Simulation summary

Within DFT (r2SCAN), Mo on Si's site in Si2CN4 (Aea2) is found to have a distance from the Mo atom to its nearest neighbour, N (charge -1) of 2.04 Å, a displacement of the Mo atom from the lattice site (charge -1) of 0.43 Å, a distance from the Mo atom to its nearest neighbour, N (charge -3) of 1.74 Å and a displacement of the Mo atom from the lattice site (charge -3) of 1.03 Å.